Q: What does rev-vdW-DF2 give for adsorbed HCl on tetragonal WSi₂(112) (Si termination, 8.0 Cl/nm² preadsorbed) (surface cell area 1.24 nm²) (remark: the surface itself rearranges; the layer rearranges into a lower form than its reference; the layer has a lower arrangement that the search missed; may include a further rebuilding of the surface)?
A: The Cl-H bond length within the adsorbate is 1.30 Å.